First-principles data

Task: estimate the PBEsol result for orthorhombic Cr₂FeCo₃Ga₂C₂ (#69).
Answer: energy of mixing from CrCo2GaC and CrFe2GaC in the P4/mmm structure 1.506 meV/atom, Poisson's ratio (Hill average) 0.279, longitudinal speed of sound in a polycrystal 6.737 km/s, transverse speed of sound in a polycrystal 3.732 km/s and elastic Debye temperature 563.8 K